Task: estimate the DFT (r2SCAN) result for PdRb2SSe(100) surface (space group Cmc21, No. 36) (slab thickness = 3.7 Å).
Answer: electron affinity (EA) 2.25 eV